| crystal | symmetry | system | theory | remark | substitution energy [eV] |
|---|---|---|---|---|---|
| Ti2NAs | P63/mmc, #194 | Bi_Ti, 1 in every 16 substituted | vdW-DF-cx | doubtful: it includes the strain energy of another functional's geometry | 7.04 |
| Ca4Zr3TaN8 | R-3m | As substituting for N (next to 3 Ca and 3 Zr), 1 in 16 | GGA-PBEsol | - | 3.97 |
| ScTe (scandium monotelluride) | P63/mmc, #194 | Nb_Sc, 1 in every 16 substituted | r²SCAN | - | 2.67 |
| Zn3Al2Zr3N8 | Cm, #8 | C_N (site 5 of 6), 1 in every 16 substituted | r²SCAN | - | 3.59 |
| MgPt2Zn2Ga2 | R-3m | Pd substituting for Pt, 1 in 8 | rev-vdW-DF2 | doubtful: it includes the strain energy of another functional's geometry | 0.36 |
| CdHg3SeTe3 | R3m, #160 | Br_Se, 1 in every 4 substituted | DFT-LDA | doubtful: it includes the strain energy of another functional's geometry | -0.10 |
| HfZrTa2Se8 | Cm, #8 | I_Se (site 6 of 8), 1 in every 16 substituted | DFT-LDA | doubtful: it includes the strain energy of another functional's geometry | 0.08 |
| chalcopyrite magnesium silicon diphosphide | - | Rh_Si, 1 in every 10 substituted | HSE | doubtful: it includes the strain energy of another functional's geometry | 1.62 |
| SrLa2InN | P2/m, #10 | Ga_In, 1 in every 6 substituted | HSE | - | 0.43 |
| orthorhombic MgSiN2 | Pna21 | Y substituting for Mg, 1 in 8 | PET-OMat-S+D3(BJ) (machine-learned potential) | - | 0.09 |
| HfTeSe4 | - | Cl_Se (next to 2 Hf and 1 Te) in a sheet, 1 in every 24 substituted | GGA-PBEsol | doubtful | -0.31 |
| Ba2LuWO6 | Fm-3m, #225 | Y_Lu, 1 in every 4 substituted | r2SCAN+SOC | doubtful: it includes the strain energy of another functional's geometry | 0.09 |
| MgNi2Si2 | I4/mmm, #139 | In_Si, 1 in every 10 substituted | PET-MAD-S 1.6 (machine-learned potential) | - | 1.35 |
| TiRu2IrCo4 | C2/m | Rh substituting for Co (site 1 of 3), 1 in 16 | GGA-PBEsol | - | -0.24 |
| LiLa2CuO2S2 | P-4m2, #115 | Mg_Cu, 1 in every 4 substituted | PBEsol+D3(BJ) | doubtful: it includes the strain energy of another functional's geometry | 0.32 |
| ZrTi2Al5 | I4/mmm, #139 | Si_Al (next to 8 Al and 4 Zr), 1 in every 25 substituted | HSE | doubtful: it includes the strain energy of another functional's geometry | 0.13 |
| InGa7P8 | R3m, #160 | C_P (site 3 of 8), 1 in every 24 substituted | HSE | - | 3.36 |
| In5AlP4As2 | P-4m2, #115 | Sn_In (next to 4 As), 1 in every 20 substituted | GGA-PBEsol | - | 0.87 |
| La2IrPt3Ga4 | C222, #21 | Zn_Ga (site 2 of 3), 1 in every 12 substituted | r²SCAN | - | 0.47 |
| tetradymite-type Sb2SeTe2 | R-3m | Au substituting for Sb, 1 in 14 | DFT-LDA | doubtful: it includes the strain energy of another functional's geometry | 1.27 |
| Ga7P6As | Cm | Ge substituting for P (site 4 of 6), 1 in 12 | OFR2 | doubtful: it includes the strain energy of another functional's geometry | 1.55 |
| AlB2As3 | I-4m2 | Cd substituting for Al, 1 in 9 | MS0 | doubtful: it includes the strain energy of another functional's geometry | 1.66 |
| SrPtGa | P-6m2, #187 | Cd_Ga, 1 in every 8 substituted | MACE-MPA-0 (machine-learned potential) | - | 0.63 |
| CsBeCl3 | C2/m, #12 | I_Cl (3-fold site), 1 in every 18 substituted | LAK | doubtful: it includes the strain energy of another functional's geometry | 1.47 |
| Ga4Al2P3Sb3 | P3m1, #156 | Ge_Ga (site 2 of 4), 1 in every 12 substituted | r2SCAN+SOC | doubtful | 1.24 |
| ScPdIn5 | P4/mmm | Hf substituting for Sc, 1 in 4 | r²SCAN | - | 1.21 |
| Si4CGe3 | P3m1, #156 | B_C, 1 in every 4 substituted | PET-OMat-S (machine-learned potential) | - | -1.06 |
| TiMnCoPt | F-43m, #216 | Hf_Ti, 1 in every 8 substituted | PET-OMat-S (machine-learned potential) | - | -0.06 |
| CoSn2 (cobalt distannide) | I4/mcm, #140 | Ru_Co, 1 in every 8 substituted | r²SCAN | - | -0.71 |
| Sn6SiO8 | I-4m2, #119 | Ti_Sn, 1 in every 12 substituted | GGA-PBEsol | - | -0.78 |
| CaPt4Ga6 | P-6m2 | Ni substituting for Pt (10-fold site), 1 in 12 | MACE-MPA-0 (machine-learned potential) | - | 1.02 |
| LiLa2AuO2Te2 | P-4m2, #115 | S_O (site 2 of 2), 1 in every 8 substituted | HSE | - | 3.58 |